Within r2SCAN meta-GGA, trigonal Li₆HfTi₂N₆ (P-3, no. 147) is found to have an electron density of states mass of 3.7 m_e, an effective density of conduction states at 300 K of 1.8e+20 per cm³, a distance to the next conduction band of 0.28 eV, a hole mass of 0.72 m_e, a hole density of states mass of 1.7 m_e and an effective density of valence states at 300 K of 5.6e+19 per cm³.
Within r2SCAN meta-GGA, Nd6N3S4Cl (Pnma) is found to have an electron density of states mass of 1.6 m_e, an effective density of conduction states at 300 K of 5e+19 per cm³, a distance to the next conduction band of 0.00 eV, a hole mass of 7.1 m_e, a hole density of states mass of 9.1 m_e and an effective density of valence states at 300 K of 6.9e+20 per cm³.
KGdMo2O8 (P-1) was studied in r2SCAN meta-GGA, where its electron density of states mass equals 13 m_e, its effective density of conduction states at 300 K equals 1.2e+21 per cm³, its distance to the next conduction band of its spin equals 0.01 eV, its hole mass equals 10 m_e, its hole density of states mass equals 13 m_e and its effective density of valence states at 300 K equals 1.1e+21 per cm³.
Within r2SCAN+U, trigonal ordered Rb₁.₅Na₀.₅MnO₄ (P-3m1, no. 164) is found to have an electron density of states mass of 2.7 m_e, an effective density of conduction states at 300 K of 1.1e+20 per cm³, a distance to the next conduction band of its spin of 0.06 eV, a distance to the conduction bottom of the other spin of 0.92 eV, a hole mass of 5.6 m_e and a hole density of states mass of 3.6 m_e.
Within r2SCAN meta-GGA, rhombohedral MgSc₂HfO₆ (R3, no. 146) is found to have an electron density of states mass of 14 m_e, an effective density of conduction states at 300 K of 1.3e+21 per cm³, a distance to the next conduction band of 0.01 eV, a hole mass of 6.3 m_e, a hole density of states mass of 18 m_e and an effective density of valence states at 300 K of 1.9e+21 per cm³.
CaLaCuTeSe2 (Cmcm) was studied in r2SCAN+rVV10, where its electron density of states mass equals 1.1 m_e, its effective density of conduction states at 300 K equals 3.1e+19 per cm³, its distance to the next conduction band equals 0.19 eV, its hole mass equals 0.69 m_e, its hole density of states mass equals 1.5 m_e and its effective density of valence states at 300 K equals 4.6e+19 per cm³.
monoclinic Y₄MnSe₇ (Cm, no. 8) was studied in r2SCAN+rVV10, where its electron density of states mass equals 0.75 m_e, its effective density of conduction states at 300 K equals 1.6e+19 per cm³, its distance to the next conduction band of its spin equals 0.41 eV, its hole mass equals 1.0 m_e, its hole density of states mass equals 1.4 m_e and its effective density of valence states at 300 K equals 4e+19 per cm³.
Within r2SCAN+rVV10, trigonal yttrium chloride (P-31c, no. 163) is found to have an electron density of states mass of 6.6 m_e, an effective density of conduction states at 300 K of 4.2e+20 per cm³, a distance to the next conduction band of 0.00 eV, a hole mass of 1.9 m_e, a hole density of states mass of 2.8 m_e and an effective density of valence states at 300 K of 1.1e+20 per cm³.
monoclinic potassium heptafluoroprotactinate(V) (C2/c, no. 15) was studied in r2SCAN meta-GGA, where its electron density of states mass equals 37 m_e, its effective density of conduction states at 300 K equals 5.6e+21 per cm³, its distance to the next conduction band equals 0.00 eV, its hole mass equals 15 m_e, its hole density of states mass equals 17 m_e and its effective density of valence states at 300 K equals 1.8e+21 per cm³.
Within r2SCAN+rVV10, monoclinic B₁₈H₁₆S₂ (P2₁/c, no. 14) is found to have an electron density of states mass of 9.1 m_e, an effective density of conduction states at 300 K of 6.9e+20 per cm³, a distance to the next conduction band of 0.00 eV, a hole mass of 8.8 m_e, a hole density of states mass of 10 m_e and an effective density of valence states at 300 K of 7.9e+20 per cm³.
Within r2SCAN meta-GGA, beta-NaCaAlF₆ is found to have an electron density of states mass of 0.58 m_e, an effective density of conduction states at 300 K of 1.1e+19 per cm³, a distance to the next conduction band of 1.74 eV, a hole density of states mass of 33 m_e, an effective density of valence states at 300 K of 4.8e+21 per cm³ and a distance to the next valence band of 0.00 eV.
Within r2SCAN+rVV10, monoclinic C₅H₁₂ClN (P2₁/c, no. 14) is found to have an electron density of states mass of 5.4 m_e, an effective density of conduction states at 300 K of 3.1e+20 per cm³, a distance to the next conduction band of 0.00 eV, a hole mass of 5.8 m_e, a hole density of states mass of 7.7 m_e and an effective density of valence states at 300 K of 5.4e+20 per cm³.
Sr2GeTe2S2 (P21/m) was studied in r2SCAN+rVV10, where its electron density of states mass equals 0.55 m_e, its effective density of conduction states at 300 K equals 1e+19 per cm³, its distance to the next conduction band equals 0.34 eV, its hole mass equals 0.54 m_e, its hole density of states mass equals 0.60 m_e and its effective density of valence states at 300 K equals 1.2e+19 per cm³.
Within r2SCAN meta-GGA, Na2MgF4 (Pbam) is found to have an electron density of states mass of 0.58 m_e, an effective density of conduction states at 300 K of 1.1e+19 per cm³, a distance to the next conduction band of 1.36 eV, a hole mass of 7.3 m_e, a hole density of states mass of 8.3 m_e and an effective density of valence states at 300 K of 6e+20 per cm³.
triclinic C₇H₅ClN₄ (P-1, no. 2) was studied in r2SCAN+rVV10, where its electron density of states mass equals 8.6 m_e, its effective density of conduction states at 300 K equals 6.3e+20 per cm³, its distance to the next conduction band equals 0.10 eV, its hole mass equals 3.6 m_e, its hole density of states mass equals 4.3 m_e and its effective density of valence states at 300 K equals 2.2e+20 per cm³.
C12H10N10Zn (P-1) was studied in r2SCAN+rVV10, where its electron density of states mass equals 8.5 m_e, its effective density of conduction states at 300 K equals 6.2e+20 per cm³, its distance to the next conduction band equals 0.00 eV, its hole mass equals 17 m_e, its hole density of states mass equals 9.8 m_e and its effective density of valence states at 300 K equals 7.6e+20 per cm³.